DFT (LDA) gives a N-on-S substitution (NS) (site 2 of 4) in PtSnS4 (space group P3m1) (x_N = 25%) (remark: doubtful) a total magnetization of the cell of 0.354 μ_B and a highest spin moment of any atom of 0.121 μ_B.

DFT (PBEsol) gives AlInCu2O4 (space group C2/m) a calculated E_gap of 0.95 eV.

DFT (PBE) predicts that the (0001) surface of Fe2Mn (space group P-3m1) (7.3 Å thick film) (remark: doubtful) has a mean nearest-neighbour distance of 2.313 angstrom, a film thickness measured between the outermost atomic centers of 6.152 angstrom and a shortest interatomic distance d_min of 2.215 angstrom.

DFT (PBEsol) gives a neutral Ir vacancy in IrCu2Al3 (space group Cmmm) (24-atom cell, from the pure elements) an energy of formation of 1.71 eV.

DFT (PBEsol) gives the (100) surface of Co2ThAs2 (space group P4/nmm) (4.1 Å thick film) a surface energy of 1.26 J m⁻².

DFT (LDA) gives Si3Ge5 (space group P-43m) an ω_max(Γ) of the simulation cell of 405.5 1/cm and a mixing energy relative to Si and Ge in the Fd-3m structure of 8.060 meV/atom.

DFT (r2SCAN) predicts that the neutral N vacancy (VN) (site 2 of 6) in InGa5N6 (space group P3m1) (supercell size: 48 atoms, reference: pure elements) has an energy of formation of 1.55 eV.

PBE+D3(BJ) predicts that the (11-20) surface of GaInAs2 (space group P3m1) (4.2 Å thick film) has an E_vac − E_CBM of 3.50 eV.